Relaxed structures from a DFT study of CoCp2 adsorbed on fluorinated α-Al2O3(0001), with 15.3 bridging F per nm²

They can include metastable forms and reference structures, such as a clean host or a free molecule. Learned potentials proposed many of the starting structures, and made any amorphous part.

A slab (Al42C10CoF42H10O42, net moment 1 μB), relaxed in r2SCAN+rVV10 with the first 28 atoms held:
147
Lattice="12.5758 0 0 -6.2879 10.891 0 0 0 27" pbc="T T F"
F 10.91 0.639 5
F 1.387 1.123 5.001
F 3.873 1.349 5.001
F 6.419 2.195 5.001
F 9.472 2.679 5
F -0.618 2.905 5
F 1.928 3.751 5
F 4.981 4.235 5
F 7.466 4.461 5
F -2.563 5.307 5
F 0.489 5.791 5
F 2.975 6.017 5
F 5.521 6.863 5
F -4.002 7.347 5
F -1.516 7.573 5
F 1.03 8.419 5.001
F 4.082 8.903 5
F 6.568 9.129 5
F -3.462 9.975 5
F -0.409 10.459 5
F 2.077 10.684 5
Al 5.391 1.038 5.824
Al 0.899 2.593 5.824
Al 8.984 4.149 5.824
Al 4.492 5.705 5.824
Al 0.001 7.261 5.824
Al -4.49 8.817 5.824
Al 3.594 10.373 5.824
Al 2.696 0.519 6.153
Al 10.78 2.074 6.153
Al 6.289 3.631 6.153
Al 1.797 5.186 6.152
Al -2.694 6.742 6.152
Al 5.39 8.299 6.152
Al 0.899 9.854 6.153
O 4.28 0.076 7.066
O 6.778 0.556 7.066
O 9.605 0.924 7.066
O -0.212 1.632 7.066
O 2.287 2.112 7.066
O 5.113 2.48 7.066
O 7.873 3.188 7.066
O 10.371 3.668 7.066
O 0.622 4.035 7.066
O 3.381 4.744 7.066
O 5.88 5.223 7.065
O 8.707 5.591 7.065
O -1.109 6.3 7.066
O 1.389 6.78 7.066
O 4.215 7.147 7.066
O 6.975 7.856 7.065
O -3.102 8.336 7.065
O -0.276 8.704 7.066
O 2.483 9.412 7.066
O 4.981 9.892 7.066
O -4.767 10.259 7.066
Al 0.001 0 7.882
Al 8.085 1.556 7.881
Al 3.594 3.112 7.881
Al -0.897 4.668 7.881
Al 7.187 6.224 7.879
Al 2.696 7.78 7.881
Al -1.795 9.335 7.88
Al 5.39 1.037 8.426
Al 0.899 2.593 8.427
Al 8.984 4.148 8.425
Al 4.492 5.705 8.425
Al 0.002 7.26 8.425
Al -4.491 8.818 8.424
Al 3.594 10.373 8.426
O 8.361 0.112 9.242
O 11.188 0.483 9.242
O 1.113 0.961 9.243
O 3.871 1.668 9.243
O 6.697 2.038 9.242
O 9.197 2.517 9.242
O -0.621 3.224 9.242
O 2.206 3.594 9.242
O 4.705 4.073 9.242
O 7.463 4.78 9.241
O -2.284 5.15 9.239
O 0.215 5.628 9.241
O 2.972 6.336 9.242
O 5.8 6.705 9.24
O 8.3 7.185 9.237
O -1.519 7.893 9.24
O 1.308 8.261 9.242
O 3.807 8.74 9.241
O 6.565 9.449 9.239
O -3.184 9.817 9.242
O -0.684 10.296 9.242
Al 2.695 0.518 10.164
Al 10.78 2.075 10.166
Al 6.288 3.631 10.16
Al 1.797 5.186 10.164
Al -2.693 6.743 10.154
Al 5.391 8.3 10.159
Al 0.899 9.853 10.164
Al -0.001 0 10.479
Al 8.086 1.555 10.476
Al 3.593 3.111 10.477
Al -0.897 4.666 10.477
Al 7.189 6.223 10.473
Al 2.697 7.779 10.477
Al -1.796 9.335 10.476
F 7.055 0.401 11.31
F 9.599 1.243 11.311
F -0.485 1.47 11.311
F 2.566 1.956 11.312
F 5.109 2.8 11.311
F 7.598 3.025 11.309
F -1.929 3.515 11.309
F 0.618 4.355 11.311
F 3.109 4.581 11.311
F 6.161 5.07 11.312
F 8.707 5.909 11.3
F -1.379 6.141 11.305
F 1.668 6.625 11.311
F 4.214 7.462 11.308
F 6.708 7.697 11.297
F -2.825 8.179 11.311
F -0.282 9.021 11.311
F 2.21 9.248 11.31
F 5.26 9.733 11.309
F -4.773 10.574 11.312
F -2.283 10.802 11.313
H 8.191 4.368 13.345
H 5.655 6.808 13.524
H -4.885 8.579 13.471
H -2.478 6.263 13.583
C 8.609 4.745 14.263
C -2.977 5.752 14.392
C 6.152 7.244 14.376
C 7.229 8.16 14.352
Co 7.888 6.445 15.313
C 8.176 4.424 15.578
C 5.93 6.9 15.741
C 7.592 8.473 15.712
H 7.392 3.727 15.831
C -2.705 5.953 15.792
H -4.201 9.153 16.011
H 5.205 6.185 16.099
H -1.988 6.649 16.199
C 9.003 5.125 16.523
C 6.768 7.72 16.568
H 8.921 5.069 17.597
H 6.81 7.699 17.645

A slab (Al42C10CoF42H10O42, net moment 1 μB), relaxed in r2SCAN+rVV10 with the first 28 atoms held:
147
Lattice="12.5758 0 0 -6.2879 10.891 0 0 0 27" pbc="T T F"
F 10.91 0.639 5
F 1.387 1.123 5.001
F 3.873 1.349 5.001
F 6.419 2.195 5.001
F 9.472 2.679 5
F -0.618 2.905 5
F 1.928 3.751 5
F 4.981 4.235 5
F 7.466 4.461 5
F -2.563 5.307 5
F 0.489 5.791 5
F 2.975 6.017 5
F 5.521 6.863 5
F -4.002 7.347 5
F -1.516 7.573 5
F 1.03 8.419 5.001
F 4.082 8.903 5
F 6.568 9.129 5
F -3.462 9.975 5
F -0.409 10.459 5
F 2.077 10.684 5
Al 5.391 1.038 5.824
Al 0.899 2.593 5.824
Al 8.984 4.149 5.824
Al 4.492 5.705 5.824
Al 0.001 7.261 5.824
Al -4.49 8.817 5.824
Al 3.594 10.373 5.824
Al 2.696 0.519 6.153
Al 10.78 2.075 6.152
Al 6.289 3.631 6.152
Al 1.797 5.187 6.152
Al -2.694 6.742 6.152
Al 5.39 8.298 6.152
Al 0.899 9.854 6.153
O 4.28 0.076 7.066
O 6.778 0.556 7.066
O 9.605 0.924 7.066
O -0.212 1.632 7.066
O 2.287 2.112 7.065
O 5.113 2.48 7.065
O 7.873 3.188 7.066
O 10.371 3.668 7.066
O 0.622 4.036 7.065
O 3.381 4.744 7.065
O 5.88 5.224 7.065
O 8.707 5.592 7.065
O -1.11 6.3 7.066
O 1.388 6.78 7.066
O 4.215 7.148 7.066
O 6.975 7.856 7.066
O -3.103 8.336 7.066
O -0.276 8.704 7.066
O 2.484 9.412 7.066
O 4.982 9.891 7.066
O -4.768 10.259 7.066
Al 0.001 0 7.881
Al 8.085 1.556 7.881
Al 3.594 3.112 7.879
Al -0.897 4.668 7.881
Al 7.187 6.224 7.88
Al 2.696 7.78 7.882
Al -1.796 9.335 7.882
Al 5.391 1.037 8.425
Al 0.899 2.593 8.425
Al 8.985 4.149 8.425
Al 4.492 5.707 8.424
Al 0.001 7.262 8.426
Al -4.49 8.817 8.426
Al 3.593 10.372 8.427
O 8.362 0.113 9.242
O 11.189 0.482 9.242
O 1.112 0.962 9.242
O 3.87 1.668 9.241
O 6.698 2.039 9.24
O 9.197 2.517 9.242
O -0.621 3.225 9.242
O 2.206 3.594 9.239
O 4.706 4.073 9.238
O 7.464 4.781 9.24
O -2.285 5.15 9.242
O 0.214 5.629 9.241
O 2.972 6.338 9.239
O 5.799 6.706 9.242
O 8.299 7.185 9.242
O -1.52 7.892 9.242
O 1.307 8.262 9.242
O 3.808 8.741 9.243
O 6.566 9.448 9.242
O -3.184 9.818 9.243
O -0.685 10.297 9.243
Al 2.695 0.519 10.161
Al 10.78 2.075 10.164
Al 6.289 3.631 10.155
Al 1.798 5.189 10.158
Al -2.693 6.742 10.164
Al 5.39 8.298 10.163
Al 0.899 9.855 10.166
Al 0 0 10.477
Al 8.086 1.555 10.477
Al 3.595 3.112 10.474
Al -0.897 4.668 10.477
Al 7.188 6.224 10.475
Al 2.694 7.78 10.48
Al -1.795 9.335 10.478
F 7.054 0.404 11.31
F 9.6 1.244 11.311
F -0.484 1.469 11.311
F 2.567 1.959 11.312
F 5.112 2.797 11.301
F 7.602 3.029 11.307
F -1.925 3.513 11.312
F 0.621 4.352 11.309
F 3.114 4.586 11.297
F 6.158 5.068 11.311
F 8.701 5.909 11.311
F -1.383 6.136 11.31
F 1.666 6.622 11.308
F 4.211 7.463 11.31
F 6.7 7.69 11.312
F -2.826 8.181 11.311
F -0.281 9.022 11.311
F 2.21 9.25 11.311
F 5.261 9.735 11.311
F -4.772 10.58 11.312
F -2.283 10.806 11.311
H 4.318 5.648 13.304
H 4.282 1.451 13.469
H 6.453 3.048 13.562
H 2.078 4.179 13.617
C 3.856 5.372 14.239
C 4.774 1.816 14.356
C 5.904 2.663 14.407
C 2.68 4.613 14.4
Co 4.331 3.656 15.321
C 4.35 5.72 15.549
C 4.329 1.638 15.7
H 5.238 6.301 15.747
C 6.225 2.913 15.79
C 2.49 4.423 15.806
H 3.457 1.078 16.003
H 7.045 3.519 16.143
H 1.696 3.848 16.259
C 3.472 5.185 16.513
C 5.275 2.249 16.587
H 3.578 5.248 17.584
H 5.216 2.264 17.664

A slab (Al42C10CoF42H10O42, net moment 1 μB), relaxed in r2SCAN+rVV10 with the first 28 atoms held:
147
Lattice="12.5758 0 0 -6.2879 10.891 0 0 0 27" pbc="T T F"
F 10.91 0.639 5
F 1.387 1.123 5.001
F 3.873 1.349 5.001
F 6.419 2.195 5.001
F 9.472 2.679 5
F -0.618 2.905 5
F 1.928 3.751 5
F 4.981 4.235 5
F 7.466 4.461 5
F -2.563 5.307 5
F 0.489 5.791 5
F 2.975 6.017 5
F 5.521 6.863 5
F -4.002 7.347 5
F -1.516 7.573 5
F 1.03 8.419 5.001
F 4.082 8.903 5
F 6.568 9.129 5
F -3.462 9.975 5
F -0.409 10.459 5
F 2.077 10.684 5
Al 5.391 1.038 5.824
Al 0.899 2.593 5.824
Al 8.984 4.149 5.824
Al 4.492 5.705 5.824
Al 0.001 7.261 5.824
Al -4.49 8.817 5.824
Al 3.594 10.373 5.824
Al 2.696 0.519 6.153
Al 10.78 2.075 6.152
Al 6.289 3.631 6.153
Al 1.797 5.186 6.152
Al -2.694 6.742 6.152
Al 5.391 8.298 6.152
Al 0.899 9.854 6.152
O 4.28 0.076 7.066
O 6.778 0.557 7.066
O 9.605 0.924 7.066
O -0.212 1.632 7.066
O 2.287 2.112 7.066
O 5.113 2.48 7.066
O 7.873 3.188 7.066
O 10.371 3.668 7.066
O 0.622 4.036 7.066
O 3.381 4.744 7.066
O 5.88 5.224 7.066
O 8.707 5.591 7.066
O -1.11 6.3 7.066
O 1.388 6.779 7.065
O 4.215 7.147 7.065
O 6.975 7.856 7.066
O -3.102 8.336 7.066
O -0.276 8.703 7.066
O 2.483 9.412 7.065
O 4.982 9.892 7.065
O -4.767 10.259 7.066
Al 0.001 0 7.88
Al 8.085 1.556 7.882
Al 3.594 3.112 7.881
Al -0.898 4.668 7.881
Al 7.187 6.224 7.882
Al 2.695 7.78 7.879
Al -1.796 9.336 7.882
Al 5.39 1.038 8.426
Al 0.899 2.593 8.426
Al 8.983 4.149 8.427
Al 4.492 5.704 8.425
Al 0 7.261 8.425
Al -4.489 8.816 8.425
Al 3.594 10.374 8.424
O 8.361 0.114 9.24
O 11.188 0.482 9.242
O 1.113 0.961 9.242
O 3.87 1.669 9.242
O 6.696 2.039 9.242
O 9.197 2.517 9.243
O -0.621 3.224 9.243
O 2.205 3.594 9.243
O 4.705 4.073 9.242
O 7.463 4.78 9.243
O -2.285 5.15 9.242
O 0.214 5.629 9.242
O 2.972 6.335 9.241
O 5.8 6.706 9.239
O 8.299 7.185 9.242
O -1.519 7.892 9.242
O 1.308 8.261 9.24
O 3.808 8.741 9.237
O 6.565 9.449 9.24
O -3.184 9.818 9.242
O -0.684 10.297 9.241
Al 2.696 0.518 10.164
Al 10.779 2.075 10.164
Al 6.288 3.631 10.165
Al 1.797 5.186 10.161
Al -2.694 6.743 10.164
Al 5.392 8.298 10.154
Al 0.899 9.855 10.159
Al 0.001 0.001 10.475
Al 8.083 1.557 10.478
Al 3.594 3.111 10.477
Al -0.898 4.668 10.477
Al 7.187 6.223 10.479
Al 2.698 7.779 10.473
Al -1.795 9.335 10.478
F 7.057 0.399 11.309
F 9.599 1.24 11.312
F -0.486 1.467 11.312
F 2.564 1.957 11.311
F 5.108 2.799 11.311
F 7.599 3.025 11.311
F -1.926 3.512 11.312
F 0.618 4.356 11.311
F 3.108 4.581 11.312
F 6.154 5.071 11.31
F 8.702 5.91 11.311
F -1.381 6.137 11.311
F 1.669 6.626 11.311
F 4.215 7.463 11.299
F 6.703 7.697 11.305
F -2.824 8.18 11.311
F -0.277 9.018 11.307
F 2.216 9.253 11.299
F 5.259 9.735 11.31
F -4.774 10.577 11.311
F -2.281 10.804 11.31
H 3.878 5.989 13.4
H 1.093 8.088 13.44
H 5.452 8.174 13.554
H 2.76 10.205 13.599
C 4.243 6.459 14.299
C 1.464 8.553 14.339
C 5.06 7.603 14.381
C 2.337 9.654 14.425
Co 3.252 8.013 15.338
C 3.9 6.087 15.641
C 1.228 8.091 15.676
C 5.275 7.901 15.775
C 2.59 9.915 15.821
H 3.254 5.266 15.916
H 0.624 7.237 15.945
H 5.859 8.726 16.154
H 3.226 10.699 16.204
C 4.614 6.923 16.55
C 1.85 8.992 16.591
H 4.568 6.88 17.626
H 1.841 8.913 17.667
